Simulation summary

r2SCAN gives a Ru dopant on an Al site in AuAl$_{2}$ in Fm$\bar{3}$m, no. 225 a net Bader charge of ruthenium of -0.17 e, a Ru magnetic moment of 0.36 μB, a relaxation volume ΔV$_{rel}$ of -0.8 Å3, a minimum Ru-Au distance of 2.66 Å and a minimum Ru-Al distance of 2.95 Å.